crystal; symmetry; system; theory; remark; result
TaV2Si6; C222; +3% biaxial strain in the (001) plane; PET-MAD-S 1.6 (machine-learned potential); -; volume per atom 13.7 Å³/atom
SrSnN2O8; C2/m; -; vdW-DF; doubtful: it includes the strain energy of another functional's geometry; E_f -0.81 eV atom⁻¹
NaCuSe; P6_3/mmc; -; WC; doubtful: the gap is so narrow that the bands may be inverted; conduction-band effective mass 0.05 m₀
Pt3AuSn8; R-3; -; PBEsol; -; density of states within about 0.4 eV of the Fermi energy 0.494 states/eV per atom
SeO3; P-42_1c; under an applied pressure of 6 GPa; HSE06+D3(BJ); -; theoretical minimum vertical band gap 4.282 eV
Ni3Au; P6_3/mmc; -; r²SCAN; -; "ρ_calc 12.54 g/cm3; avg. NN distance rNN 2.503 Å; unit cell dimension a 5.200 Å; c-axis lattice parameter 4.221 Å; mean distance d_avg of the 12 nearest atoms from the Au site 2.618 Å"
Cd3Hg2Se4Te; Imm2; -; Stillinger-Weber (force field); -; volume per atom 29.1 Å³/atom
TaRh; Pmma; -; r²SCAN; -; "density of states within about 0.4 eV of the Fermi energy 0.776 states/eV per atom; isotropic shear modulus μ (Hill approximation) 73.14 GPa; E_VRH 200.3 GPa; Poisson's ratio (Hill) 0.369; longitudinal wave velocity of the polycrystalline aggregate 4.835 km/s; S-wave velocity of the polycrystalline material 2.202 km/s"
In3Ga3PAs5; R3; under uniaxial strain of +1% in the [0001] direction; vdW-DF2; -; volume per atom 28.8 Å³/atom
Ti6NiAl; Pm-3; under biaxial strain of +1% in the (001) plane, other dimensions fixed; PET-OMAD-S (machine-learned potential); -; "strain-induced change in total energy 2.574 meV/atom; mean biaxial stress (tension positive) 2.657 GPa"
Hf3Nb3Pt2; Pmm2; under uniaxial strain of -4.5% in the [010] direction; HSE06; -; "density of states within about 0.2 eV of the Fermi energy 0.397 states/eV per atom; strain-induced change in total energy 39.81 meV/atom; uniaxial stress σ (positive in tension) -16.09 GPa"
MgSc2Co; P4/mmm; -; PBEsol; -; "density of states within about 0.2 eV of the Fermi energy 0.737 states/eV per atom; Fermi-surface average of vF 3.493 10⁵ m/s; spin polarization near the Fermi level -1.80 %; maximum site-projected spin moment 0.542 Bohr magnetons"